DFT results

compound  symmetry  system  functional  volume per atom [A^3/atom]
Y3CuZn2  P-3m1  -  DFT (LDA)  20.5
ordered In0.25Al0.75P0.25As0.75  Pmm2  -  PET-MAD-S 1.6 (machine-learned potential)  23.6
W6PtAg  Pm-3  -  PET-OMAD-S (machine-learned potential)  15.6
Ti5Pd  Cmmm  +3% uniaxial strain along [100]  DFT (LDA)  15.6
BaSrSnO4  Cmcm  -  DFT-r2SCAN  15.7
TiMoCu  P4/nmm  +0.75% (100) biaxial strain  DFT-r2SCAN  14.6
ScAsO4 (scandium arsenate)  I41/a  -  DFT-HSE06  10.3
Ag6As2O6SeS  R3  -  rMS-RPBEl  20.1